formula  case  theory  remark  mean F-Rh ICOHP for added F bonded to 2 Rh [eV]  avg. F-Rh bond order from ICOBI, added F on 2 Rh
F/Rh(111) with 12.1 F atoms nm⁻² adsorbed on the originally clean surface  in-plane supercell area: 0.75 nm2  r²SCAN+rVV10  a rebuilt layer, which a real surface needn't reach; from a provisional projection; r2SCAN+rVV10's magnetism here may be an artefact  -2.22  0.27